{"formula": "MnFeSSe", "case": "2D sheet, -2.4% uniaxial strain in its plane, at right angles to a shortest lattice vector", "xc": "DFT-PBEsol", "remark": "doubtful", "in-plane lateral strain [%]": 0.425}
{"formula": "HfZrSn4S12", "case": "sheet, +1% uniaxial strain along a shortest lattice vector", "xc": "DFT-PBE", "in-plane lateral strain [%]": -0.261}
{"formula": "WMo2SnTe8", "case": "2D sheet, +1.5% uniaxial strain in its plane, at right angles to a shortest lattice vector", "xc": "PBE+D3(BJ)", "in-plane lateral strain [%]": -0.344}
{"formula": "W2MoS6", "case": "2D sheet, +4.8% uniaxial strain along a shortest lattice vector", "xc": "DFT-PBEsol", "in-plane lateral strain [%]": -1.120}
{"formula": "WMoO6", "case": "2D sheet, -1.2% uniaxial strain along a shortest lattice vector", "xc": "DFT-PBE", "in-plane lateral strain [%]": 0.327}
{"formula": "MoReS2Se2", "case": "2D sheet, +3% uniaxial strain in its plane, at right angles to a shortest lattice vector", "xc": "DFT-PBEsol", "in-plane lateral strain [%]": -0.471}
{"formula": "ZrSnSe4", "case": "2D sheet, +0.5% uniaxial strain along a shortest lattice vector", "xc": "DFT-PBEsol", "in-plane lateral strain [%]": -0.236}
{"formula": "CdMnCl4", "case": "2D sheet, -1% uniaxial strain in its plane, at right angles to a shortest lattice vector", "xc": "DFT-PBEsol", "in-plane lateral strain [%]": 0.330}
{"formula": "MoVS4", "case": "2D sheet, +1% uniaxial strain in its plane, at right angles to a shortest lattice vector", "xc": "DFT-PBEsol", "in-plane lateral strain [%]": -0.225}
{"formula": "GeAsSe", "case": "sheet, +1% uniaxial strain in its plane, at right angles to a shortest lattice vector", "xc": "DFT-PBE", "in-plane lateral strain [%]": -0.587}
{"formula": "PTeAsSe2", "case": "2D sheet, +3% uniaxial strain in its plane, at right angles to a shortest lattice vector", "xc": "DFT-PBE", "in-plane lateral strain [%]": -0.368}
{"formula": "As2S3", "case": "2D sheet, +2% uniaxial strain in its plane, at right angles to a shortest lattice vector", "xc": "DFT-PBEsol", "in-plane lateral strain [%]": -1.723}
{"formula": "HfZrS4", "case": "2D sheet, +3.6% uniaxial strain along a shortest lattice vector", "xc": "DFT-PBE", "in-plane lateral strain [%]": -0.695}
{"formula": "NbWS2Se2", "case": "sheet, -0.5% uniaxial strain along a shortest lattice vector", "xc": "DFT-PBEsol", "in-plane lateral strain [%]": 0.130}
{"formula": "HfTiSe2Te2", "case": "2D sheet, +2.4% uniaxial strain in its plane, at right angles to a shortest lattice vector", "xc": "DFT-PBE", "in-plane lateral strain [%]": -0.926}
{"formula": "HfTaSe4", "case": "2D sheet, +1% uniaxial strain in its plane, at right angles to a shortest lattice vector", "xc": "DFT-PBE", "in-plane lateral strain [%]": -0.177}